Formula & Symmetry & System & Theory & Remark & Result \\
\hline
Zr3CoGe2 & Pnma & (001) surface, 10.4 Å film & PBEsol & - & electronic DOS in a window of about ±0.2 eV centered on the Fermi energy 0.827 states/eV per atom \\
SnGe11 & Cm & Bi substituting for Sn, 1 in 4 & HSE06 & doubtful: it includes the strain energy of another functional's geometry & energy of substitution 1.2 eV \\